Simulation summary

According to HSE06, Ti replacing Si paired with S replacing C in 4H-SiC (P63mc, no. 186) (ground-state configuration in each charge state) (remark: not checked against measurements) has a ΔE^f (q = +1, EF = Ev, hydrostatic, ΔV/V0 = -1.5%) of 320 meV, a ΔE^f (q = +1, EF = Ev, hydrostatic, ΔV/V0 = +1.5%) of -313 meV, a change in defect formation energy at -2% biaxial strain in the (001) plane for charge state +1, with the Fermi level at the VBM of 1114 meV, a change in defect formation energy at +2% biaxial strain in the (001) plane for charge state +1, with the Fermi level at the VBM of -905 meV, a ΔE_form (-1% strain, uniaxial stress ∥ [100], q = +1, EF at VBM, most stable orientation) of 253 meV and a ΔE_form (+1% strain, uniaxial stress ∥ [100], q = +1, EF at VBM, most stable orientation) of -179 meV. At the rev-vdW-DF2 with spin-orbit coupling level, a bilayer of GaSe-type Ga2SSe (S-Ga-Ga-Se from the bottom) on H-MoTe2 in AbA CbbC stacking (stacking notation starts at the bottom, capitals mark anions, common in-plane lattice imposed on the layers) (remark: not checked against measurements) shows a VBM energy at K with the top-side vacuum level set to zero of -4.810 eV, a proportion of the valence-band-edge state localised in layer 1 from the bottom of 100 %, a proportion of the valence-band-edge state localised in layer 2 from the bottom of 0.00 %, a CBM energy at the K point referenced to the top-surface vacuum level of -3.983 eV, a layer-projected weight of the conduction band minimum (CBM) on layer 1 from the bottom of 100 % and a layer-projected weight of the conduction band minimum (CBM) on layer 2 from the bottom of 0.00 %. According to r2SCAN on r2SCAN+rVV10 geometries, one He atom in La2O3 in non-crystalline form (most stable location in one simulation box, center-to-nearest-atom distance in undisturbed glass: 0.63 Å, shortest contact: He···La 2.69 Å) (remark: not checked against measurements; a learned potential made the glass; bonds of the glass change; counted from a lower form of the glass) has an incorporation energy relative to the isolated gas species (negative if bound) of 0.27 eV. At the PBEsol level, the band of the wag of NH2 bonded to Si (4 modes per cell) on silicon (100)-(2×1) surface with one NH2 group and one hydrogen atom per dimer and the groups lined up on one side of the row (1.2 nm² supercell) (remark: not checked against measurements; rough, from few k-points) shows an IR intensity per cell summed over both in-plane directions of 910 km/mol. At the optB88-vdW//rev-vdW-DF2 level, NH2 adsorbed on ethylbenzene-precovered Mo(321) (1.2 PhEt/nm²) (1.67 nm² cell, PhEt: ethylbenzene) (remark: the same calculation in rev-vdW-DF2 missed its lab check on clean surfaces; the clean surface's cell may differ in width) shows an adsorption energy difference from the bare surface (positive if weaker) of 0.03 eV. At the r2SCAN level, vacancy-mediated Co diffusion in cubic RuSi (Pm-3m, no. 221) (occupying the Si lattice site, associated with a missing Si atom) (remark: a structure wasn't relaxed in its final electronic state) shows a QTAIM charge of Co in the ground-state configuration of 0.49 e, a Co magnetic moment in the lowest-energy configuration of 1.89 μ_B, a relaxation volume Ω_rel of the lowest-energy state of -6.4 Å³, a shortest Co–Ru interatomic distance in the most stable configuration of 2.55 angstrom and a shortest Co–Si interatomic distance in the most stable configuration of 2.83 angstrom. According to HSE06, Sc replacing Al paired with Mg replacing Al in AlN (charge 0, spin 1/2, about Cs symmetry, nucleus: Al with 4 N at 1.87 to 1.91 Å, 1.91 Å from the atom with the most spin, mean of 2 alike) (remark: the isotropic part lacks core polarization) has an isotropic ²⁷Al HFCC of -25.6 MHz and a ²⁷Al anisotropic hyperfine constant b (A∥ = a + 2b) of 1.16 MHz. At the PBEsol on r2SCAN geometries level, vacancy-mediated Sn diffusion in cubic AlIr (Pm-3m, no. 221) (initial configuration Sn on Ir site plus V(Ir), ground-state pair has Sn shifted to the Al site) (remark: not checked against measurements; a lower resting form in this method isn't counted; activation energies built on it missed their lab check) shows a migration energy for three-dimensional diffusion of 4.12 eV and an energy of the highest solute–vacancy exchange transition state above the lowest-energy solute–vacancy pair of 4.12 eV. According to HSE06, a H interstitial defect paired with Y replacing Al in alpha-Al2O3 (charge 0, spin 1/2, about C1 symmetry, nucleus: Al with 6 O at 1.87 to 1.97 Å and 1 H at 1.91 Å, 1.91 Å from the atom with the most spin) (remark: this charge is never the stable one; the sign means little, as η is near 1) has a quadrupole coupling constant CQ(²⁷Al) of -1.73 MHz and a quadrupole asymmetry parameter of 0.99. At the HSE06 level, a lattice vacancy paired with a substitutional Si impurity in cubic diamond (C) (charge +1, spin 1/2, about C2h symmetry, nucleus: C with 4 C at 1.52 to 1.55 Å, 1.52 Å from the atom with the most spin, mean of 4 alike) shows an A(¹³C) principal value (smallest in magnitude) of -0.75 MHz, an intermediate-magnitude principal value of the ¹³C hyperfine tensor of -6.97 MHz, an A(¹³C) principal value (largest in magnitude) of -7.31 MHz and a part of the ¹³C hyperfine constant a_iso due to core-electron spin polarization of -1.21 MHz. At the r2SCAN on r2SCAN+rVV10 geometries level, a C atom (bonded to H, 2 C and Hf, and to Rh of the surface) of intact adsorbed HfCp(NMe2)3 on adsorbate-free Rh(111) (surface concentration Γ = 1.01 nm⁻²) (remark: partly dissociated, with a bond stretched by over 18%) shows a C Bader charge (ground state) of -0.22 e, a net Bader charge of the core-ionized carbon atom, core-hole charge included of -1.09 e and an adsorbate's uptake of Bader electrons in response to core ionisation (overstates the charge transfer) of 0.93. According to HSE06, O_i migration in α-CaF2 (path: the lowest for long-range travel, charge 0) (remark: a rival form or path lies close; not checked against measurements) has an activation volume for migration (positive when the barrier increases with pressure) of 5.9 Å³, a strain derivative of the migration barrier for biaxial strain in the (001) plane (tensile positive), minimum over orientations of -58 meV/%, a biaxial strain sensitivity of the activation energy for migration, (001) plane, tension positive, signed maximum over orientations of -21 meV/%, a minimum strain derivative of the migration barrier over orientations, uniaxial stress along [110] (tensile strain positive) of -36 meV/% and a maximum strain derivative of the migration barrier over orientations, uniaxial stress along [110] (tensile strain positive) of 25 meV/%. At the RPBE//r2SCAN+rVV10 level, the reaction S-H* + Si2Cl6 → S-Si(SiCl3)Cl2* + HCl (first ligand exchange; SiCl3 = trichlorosilyl) on Ge(100)-(2×1), with one SH and one H on each dimer, and every SH on the same side of the row (1.28 nm² cell) (remark: not checked against measurements) shows an E_ads of the unreacted molecule (negative = bound) of 0.26 eV, an energy of the separated products relative to the separated reactants of 1.25 eV, an energy of the separated products relative to the separated reactants, at the best site found of 0.59 eV, a pre-desorption reaction energy, from separated reactants to adsorbed products of 1.61 eV and a desorption energy E_des (gaseous product) of -0.36 eV. At the HSE06-D3(BJ)//r2SCAN+rVV10 with a CCSD(T) cluster correction level, the reaction O-GeCl3* + H2O → O-GeCl2(OH)* + HCl (co-reactant's ligand exchange; following O-H* + GeCl4 → O-GeCl3* + HCl; the grafted Ge is bonded to one O of the surface) on α-cristobalite SiO2(101) with 4.9 single silanols per nm² (1.63 nm² cell) (remark: r2SCAN+rVV10 missed its lab check on barriers) shows an activation energy Ea measured from the adsorbed state of 1.12 eV, a transition state energy ETS referenced to the non-interacting reactants of 0.39 eV and an E(TS) − E(adsorbed products) of 0.77 eV. According to LC-ωPBE-D3(BJ)/SMD//B3LYP-D4, the Ge(OH)3-GeH3/H2O etch reaction (germanium cluster model, Ge-Ge bond breaking, H3PO4-assisted, aqueous) (associative pathway, 3 additional explicit waters, etchant concentration 1 mol/L) (remark: this method missed its lab check) has a Gibbs free energy of the reactant complex relative to the separated reactants at 25 °C of 22.7 kJ mol⁻¹, a free-energy difference at 25 °C (first intermediate, an adduct, minus separated reactants) of 52.2 kJ mol⁻¹, a G(TS2) − G(separated reactants) for the Ge–O bond-forming and H-transfer step at 25 °C of 104.8 kJ mol⁻¹, a G(INT2, adduct) − G(separated reactants) at 25 °C of 103.3 kJ mol⁻¹, a G_rel of the 3rd TS (Ge-O bond-breaking step, T = 25 °C, zero at isolated reactants) of 127.5 kJ mol⁻¹ and a relative Gibbs energy of intermediate 3 (adduct, 25 °C, separated reactants = 0) of 55.7 kJ mol⁻¹. At the PBEsol on r2SCAN+rVV10 geometries level, a wurtzite AlN(0001) capacitor with short-circuited Pt(111) electrodes (8 cation planes thick, fcc Pt strained to fit the film, abrupt single-domain model, with 1/3 H added for each outermost cation at its top interface) (remark: not checked against measurements; an electrode reconstructed; such voltages were far off in lab checks, mostly with the wrong sign) shows a built-in voltage Vbi (top minus bottom electron barrier, D = 0) of -0.10 V.